Calculated properties

## Ti2SnRu3O12 (I41md)
r2SCAN+U results
computed band gap: 0.20 eV

## NbCoSr3N4 (P-1)
r2SCAN results
formation energy: -1.01 eV per atom

## WN2O7 (P21)
r2SCAN+rVV10 results
volume: 12.2 Å³ per atom

## rhombohedral aluminium trifluoride (11-20) surface
r2SCAN results
surface energy: 1.12 J/m²